* tetragonal Ca2MgNi4Ge3 in P-4m2: r2SCAN meta-GGA computed VBM–CBM gap 0.00 eV
* monoclinic Pt(NH3)2(OH)Cl·H2O in P2_1/c: HSE06 hybrid DFT computed VBM–CBM gap 4.64 eV
* cubic Ni9S8 in Fm-3m: HSE06 hybrid DFT computed VBM–CBM gap 0.00 eV
* orthorhombic La4PtTe3 in Cmmm: r2SCAN+rVV10 computed VBM–CBM gap 0.00 eV